With r2SCAN, we obtain for sodium chloride (Fm-3m, No. 225) (in tension along [110], other stresses relaxed) (remark: not checked against measurements; in r2SCAN an instability sets in before the peak) an engineering tensile strain at the peak stress of 30 %.
Calculations on barium stannate (Pm-3m, No. 221) (cubic perovskite structure, in tension along [111], other stresses relaxed) with RPBE (remark: not checked against measurements; in r2SCAN an instability sets in before the peak) yield an engineering tensile strain at the peak stress of 30 %.
With RPBE, we obtain for nickel trialuminide (Pnma, No. 62) (cementite-type structure, axes c < a < b, in tension along [100], other stresses relaxed) (remark: not checked against measurements) an engineering tensile strain at the peak stress of 11.4 %.
Calculations on osmium (P6_3/mmc, No. 194) (in tension along [10-10], other stresses relaxed) with r2SCAN (remark: not checked against measurements; in r2SCAN an instability sets in before the peak) yield an engineering tensile strain at the peak stress of 17.5 %.
With r2SCAN, we obtain for RuSi (Pm-3m) (in tension along [221], other stresses relaxed) (remark: not checked against measurements; in r2SCAN an instability sets in before the peak) an engineering tensile strain at the peak stress of 22.5 %.
Calculations on ordered B-for-Al substitution (1 per 8 Al sites) in aluminum nitride (P6_3mc, No. 186) (wurtzite structure, neutral Al7BN8 cell of symmetry P3m1, in tension along [0001], other stresses relaxed) with r2SCAN (remark: not checked against measurements; the structure may change to another form before the highest stress; earlier instabilities weren't tested) yield an engineering tensile strain at the peak stress of 19.1 % and a change in the ideal tensile strength from the pure host's of -20.3 %.
With PBEsol, we obtain for TiAl3 (I4/mmm) (D022 structure, in tension along [110], other stresses relaxed) (remark: not checked against measurements) an engineering tensile strain at the peak stress of 17.5 %.
With RPBE, we obtain for cobalt (P6_3/mmc, No. 194) (in tension along [0001], other stresses relaxed) (remark: not checked against measurements; in PBEsol an instability sets in before the peak) an engineering tensile strain at the peak stress of 25 %.
Calculations on zinc sulfide (F-43m, No. 216) (in tension along [111], other stresses relaxed) with RPBE (remark: not checked against measurements) yield an engineering tensile strain at the peak stress of 11.2 %.
Calculations on iridium monosilicide (Pnma, No. 62) (MnP-type structure, axes b < a < c, in tension along [100], other stresses relaxed) with PBEsol (remark: not checked against measurements; the crystal gives way abruptly) yield an engineering tensile strain at the peak stress of 4.6 %.
With r2SCAN, we obtain for zirconium diboride (P6/mmm, No. 191) (AlB2-type structure, in tension along [0001], other stresses relaxed) (remark: not checked against measurements) an engineering tensile strain at the peak stress of 30 %.
Calculations on boron phosphide (F-43m, No. 216) (in tension along [111], other stresses relaxed) with RPBE (remark: not checked against measurements) yield an engineering tensile strain at the peak stress of 15 %.
Calculations on Al3Ir (P6_3/mmc, No. 194) (Na3As-type structure, in tension along [10-10], other stresses relaxed) with r2SCAN (remark: not checked against measurements) yield an engineering tensile strain at the peak stress of 12.5 %.